DFT results

formula, symmetry, case, functional, remark, IP [eV]
(110) monoclinic Sn3Mn2O8 surface, C2/m, "O-terminated, with O and Mn beneath, from the bulk band edges", r2SCAN+U, -, 6.2
BaSr3O4, Cmmm, "(010) surface, ending in BaSrO2 over Sr2O2, from the bulk band edges", HSE, -, 3.8
(110) tetragonal VPtO4 surface, I41md, "terminated by 2 O, with PtV beneath, from the bulk band edges", r²SCAN, -, 6.5
(103) triclinic C9H7BrCuN3O2 surface, P-1, "terminated by 2 H, with CuH beneath, from the bulk band edges", r2SCAN+rVV10, -, 4.5
YCuO3, Pnma, "(110) surface, ending in half a plane of O over half a plane of O and Y, from the bulk band edges", HSE, -, 7.8
hexagonal aluminum phosphite (Al2(HPO3)3), P63/m, "(10-10) surface plane, H-terminated, with P beneath, from the bulk band edges", r²SCAN, -, 7.4
orthorhombic titanium(III) oxychloride (TiOCl), Pmmn, "(001) surface plane, Cl-terminated, with Ti beneath, from the bulk band edges", HSE, -, 6.6
(10-1) monoclinic MnTe2S6 surface, C2/m, "S-terminated, with Te beneath, from the bulk band edges", HSE, -, 5.4
hexagonal aluminum iodate (Al(IO3)3), P63, "(11-20) surface plane, terminated by half a layer of Al, with O beneath, from the bulk band edges", r²SCAN, -, 8.1
RbSb2(PO4)(SO4)2, P-1, "(010) surface, ending in half a plane of O over half a plane of O and OS, from the bulk band edges", r²SCAN, -, 7.8
(001) orthorhombic ScCuSrTe2S surface, Cmcm, "terminated by half a layer of SrCuS, with Te beneath, from the bulk band edges", r²SCAN, -, 4.1
(010) orthorhombic AuCdCsS2 surface, Cmme, "terminated by half a layer of Cs, with S beneath, from the bulk band edges", r2SCAN+rVV10, -, 2.8
(100) orthorhombic MgBa3GeN4 surface, Pnna, "terminated by 2 Ba, with 2 N and 2 N beneath, from the bulk band edges", r²SCAN, "The ionisation energy lies outside the usual range, so it may be wrong", 1.4
ZnAlCrS4, Imma, "(101) surface, ending in half a plane of Al over Zn, from the bulk band edges", r²SCAN, -, 5.4
(101) tetragonal Fe3YBa2O8 surface, P4/mmm, "terminated by half a layer of O, with O and BaFe beneath, from the bulk band edges", r2SCAN+U, -, 3.9
(11-20) hexagonal GaScZn3BaO7 surface, P63mc, "terminated by half a layer of Zn2O4, with BaZnScGaO3 beneath, from the bulk band edges", r²SCAN, -, 6.2
Li3TiF6, C2/c, "(010) surface, ending in 3 Li over Li6F12, from the bulk band edges", r2SCAN+U, -, 4.5
Sr5(PO4)3Cl, P63/m, "(10-10) surface, ending in half a plane of Sr over 2 O, from the bulk band edges", r²SCAN, -, 5.2
(001) monoclinic NbZnO3F surface, C2/m, "O-terminated, with O and ZnNbF beneath, from the bulk band edges", HSE, -, 8.0
Cd2TeSe, P-4m2, "(100) surface, ending in CdSe over CdTe, from the bulk band edges", HSE, -, 5.8
(101) tetragonal SnGe2Si surface, I-42d, "terminated by half a layer of Ge, with Sn beneath, from the bulk band edges", r²SCAN, -, 4.4
(011) monoclinic MnBaP2O7 surface, P21/c, "Ba-terminated, with O, Mn and O beneath, from the bulk band edges", r2SCAN+U, -, 5.0
(110) orthorhombic Cd2MgO3 surface, Cmc21, "O-terminated, with Cd beneath, from the bulk band edges", r²SCAN, -, 6.2
(001) tetragonal NiAg2Ba2O2Se2 surface, I4/mmm, "terminated by half a layer of Ag, with Se beneath, from the bulk band edges", HSE, -, 5.6